DFT results

- Hf₂Nb₂S₇Te (space group Pm, no. 6): r2SCAN theoretical band gap 0.00 eV
- Ca2Zn7Al (space group P-4m2): SevenNet-0 (machine-learned potential) bulk modulus 54 GPa
- Nb₂Ta (space group Cmmm, no. 65): SCAN theoretical band gap 0.00 eV
- VMoPd8 (space group P4/m): SevenNet-0 (machine-learned potential) lowest optical phonon at the zone centre (negative if imaginary) 51.51 cm⁻¹
- Cl₄CsK₂Rb (space group P2/m, no. 10): rSCAN formation energy -2.17 eV per atom
- AlMo₈NiW₂ (space group P1̄, no. 2): PBEsol density of states within about 0.4 eV of the Fermi level 0.848 states/eV per atom
- CaCu₃Si₂ (space group P6₃/mmc, no. 194): PBEsol density of states within about 0.4 eV of the Fermi level 0.338 states/eV per atom, energy relative to the P6/mmm structure -12.40 meV/atom
- AlCoCuRu (space group P4mm, no. 99): PBEsol+SOC density of states within about 0.2 eV of the Fermi level 1.176 states/eV per atom, largest spin moment on one atom 1.021 μB, largest orbital moment on one atom, in size 0.066 μB